Zn6Se5Te [P31m], (10-10) surface, 12.1 Å film by OFR2 -> calculated direct gap E$_g$,dir 1.938 eV